Computed values

With a mean-field microkinetic model on RPBE//rev-vdW-DF2 (worse than guessing on published processes), we obtain for the Rh(hfac)(CO)$_2$/(CH$_3$)$_3$CNH$_2$ thermal ALD process for Rh on Rh(111) (doses: 10 Pa for 2 s then 100 Pa for 10 s, with 5 s purges, hfac: hexafluoroacetylacetonate) (remark: this model missed its lab check; the model has no sink for the precursor's carbon, so any that stays limits growth; no growth of Rh, with solid C favoured; that may be false, as this functional puts deposition too far uphill; not yet steady) a net per-cycle Rh growth at 400 °C of 0.00 atoms/nm².

With a mean-field microkinetic model on r2SCAN+rVV10//rev-vdW-DF2 (worse than guessing on published processes), we obtain for thermal ALD of RhSi on Si-terminated MnP-type RhSi(011) (axes b < a < c) from Rh(Me-amd)(CO)2, then SiH3Cl (doses: 10 Pa for 2 s then 100 Pa for 10 s, with 5 s purges, Me-amd: N,N'-dimethylacetamidinate) (remark: this model missed its lab check; growth from the precursor alone may be false; the precursor already loosens a ligand as it lands; the model has no sink for the precursor's carbon, so any that stays limits growth; some by-products' volatility is assumed; unlimited, CVD-like growth from an endless supply of gas, off the film's composition, with solid C favoured) a net per-cycle Rh growth at 400 °C of 1600 atoms/nm² and a net per-cycle Si growth at 400 °C of 330 atoms/nm².